Crystal	System	Method	Remark	Transition level above valence band of amorphous In2O3 (+6/+5) [eV]
O vacancy plus added NH near the interface between amorphous HfO2 and the amorphous In2O3 beneath it	1.3 Å from interface 1 on the amorphous In2O3 side	hybrid DFT (HSE06)	one site in one model; the glass itself may hold the carrier; the passivant doesn't stay bonded at the defect; the defect moves or rebonds away from this site; includes a wider rearrangement of the stack; an unsure charge correction; its depth differs with its charge; this method missed its lab check	1.73